DFT (r2SCAN) predicts that Li6MgMoO6F2 [Fm-3m] has a static dielectric constant of 17.0. DFT (r2SCAN) gives Li2MgSiO4 [I-42m] a static dielectric constant of 5.6. DFT (r2SCAN) predicts that CsLuS2 [P63/mmc] has a static dielectric constant of 11.5. r2SCAN+rVV10 gives SrHgF4 [I41/amd] a static dielectric constant of 8.6.